Formula & System & Functional & Sn 5p share of the extra electron's orbital in the fragmented anion [%] & Root-mean-square radius of the extra electron's orbital in the fragmented anion [Å] \\
\hline
gaseous SnH2(NH3) & name: amminedihydridotin & ωB97M-V//ωB97X-D3(BJ) & 99 & 2.2 \\